First-principles data

| compound | case | method | remark | NQCC C_Q for ¹⁷O [MHz] |
|---|---|---|---|---|
| amorphous InGaZnO4 | O atom (bonded to 2 Ga and 1 Zn at 1.87 to 2.00 Å), defect-free, quenched sample 1 | LAK on r2SCAN geometries | such values missed their lab check; a learned potential made the glass | 5.04 |